Simulation summary

Calculations on substitutional tellurium on the oxygen site (Te(O)) in wurtzite ZnO (space group P63mc, hexagonal) (net spin 0 μB at charge +6 and 1 μB at charge +5) with HSE06 hybrid DFT (remark: the same atoms are lower as another defect; it has rearranged away from the named sites; one charge is never the lowest (negative U); an unsure charge correction) yield a mass-weighted displacement ΔQ between the charge states (+6/+5) of 14.80 amu^½ Å and a largest displacement of an atom between the charge states (+6/+5) of 1.02 Å. Calculations on substitutional Mn on the Co site at the coincidence-site-lattice interface between Si-terminated CoSi2(111) and bilayer graphene (most stable site, one solute atom per 1.10 nm², matched at 3:7 surface cells, rotated by 10.9°, graphene strained by 0.1% and 0.1%) with r2SCAN+rVV10 (remark: an idealized interface, with no sites tried inside the graphene) yield a shortest Mn-Si distance from the solute of 2.39 Å, a Bader charge of the Mn solute of 0.19 e, a Hirshfeld magnetic moment of the Mn solute of 2.94 μB and a Voronoi volume of the Mn solute of 15.8 Å³. Calculations on the reaction F(g) → F(surface) on F/Au(100) with 11.9 F atoms nm⁻² adsorbed on the originally clean surface (1.34 nm² cell) with r2SCAN+rVV10 (remark: this method missed its lab check; a rebuilt layer, which a real surface needn't reach) yield a mean reaction energy (from zero up to this coverage) of -2.78 eV. Calculations on vacancy-mediated osmium diffusion in RuSi (space group Pm-3m, cubic) (starting from Os on Si's site and a vacancy of Si, whose lowest pair has Os moved to Ru's site) with r2SCAN meta-GGA (remark: not checked against measurements; activation energies built on it missed their lab check) yield a migration barrier (in all three dimensions) of 2.13 eV and a top of the highest hop in which the guest moves (above the lowest guest-vacancy pair) of 2.13 eV. With r2SCAN+rVV10, we obtain for Pt (single atom) / free-standing pristine 1L 1T-HfSe2 (at its deepest site) a distance from the sheet's mid-plane of 1.85 Å, a Bader charge of Pt of -0.47 e, a Hirshfeld moment of Pt of 0.00 μB, a net spin moment of 0.0 μB, a shortest Pt-Se distance of 2.44 Å and a shortest Pt-Hf distance of 2.81 Å. Calculations on the band of the symmetric C-H stretch of CH2 bonded to C and N (2 modes per cell) at the reacting site before the step O-H* + (O)2Hf(NEtMe)2* → (O)3Hf(NEtMe)* + HNEtMe (earlier: Hf(NEtMe)4 binds at O-H and loses NEtMe as HNEtMe, then the grafted group loses NEtMe as HNEtMe to another O-H) on a-SiO2 (4.1 OH/nm²) (1.5 nm² cell) with DFT (PBEsol) (remark: not checked against measurements; one small patch, and a learned potential made the glass) yield an infrared intensity (per cell, field normal to the surface) of 52 km/mol. With HISS, we obtain for the vacancy-calcium pair (V(O)–Ca(Ga)) in monoclinic Ga2O3 (on the Ga site with 4 O neighbours at a mean 1.84 Å and the O site with 3 Ga neighbours at a mean 1.91 Å, net spin 1 μB at charge +2 and 0 μB at charge +1, in a metastable form at charge +1) (remark: such values missed their lab check) an emission width at 0 K (electron capture at charge +2) of 0.60 eV. Calculations on an O atom (bonded to 3 In and 1 Ga at 1.87 to 2.33 Å) in amorphous In-Ga-Zn oxide (In:Ga:Zn = 4:1:1) (defect-free, quenched sample 6) with HSE06 on r2SCAN geometries (remark: such values missed their lab check; a learned potential made the glass) yield a quadrupole coupling C_Q of ¹⁷O of 2.74 MHz.